Computed values

compound & symmetry & system & method & dilute heat of solution of Te [eV] & tellurium solution energy E$_{sol}$ at saturation [eV] & ΔV per Te atom [Å3] \\
\hline
C49 TiSi2 & Cmcm & dilute Te solute & r²SCAN & 2.29 & 2.76 & 12.8 \\